Calculated properties

r²SCAN+rVV10 predicts that a single Bi atom adsorbed at a close-packed step of Pt(100) (remark: this method missed its lab check on barriers; the program warned about an electronic state) has an activation energy for adatom hopping on the upper terrace of 1.056 eV, a migration barrier along the step bottom, by hopping of 0.522 eV, a step-down diffusion barrier via the hopping mechanism, relative to the upper-edge site of 1.174 eV, an Ehrlich–Schwöbel barrier via hopping (saddle-point energy at the step minus that on the terrace) of 0.240 eV, a step-edge exchange barrier for downward transport, referenced to the adatom at the upper edge of 1.386 eV and an Ehrlich-Schwoebel (ES) barrier, exchange mechanism, as descent saddle minus terrace saddle of 0.452 eV.
RPBE predicts that the W monomer at an A step (square microfacet) on Ag(111) (remark: the same calculation in r2SCAN+rVV10 missed its lab check on barriers; the adatom is metastable, as it's lower once it enters or rearranges the surface) has an activation energy for adatom hopping on the upper terrace of 0.041 eV, a migration barrier along the step bottom, by hopping of 0.377 eV, a step-down diffusion barrier via the hopping mechanism, relative to the upper-edge site of 0.445 eV, an Ehrlich–Schwöbel barrier via hopping (saddle-point energy at the step minus that on the terrace) of 0.389 eV, a step-edge exchange barrier for downward transport, referenced to the adatom at the upper edge of 0.022 eV and an Ehrlich-Schwoebel (ES) barrier, exchange mechanism, as descent saddle minus terrace saddle of -0.034 eV.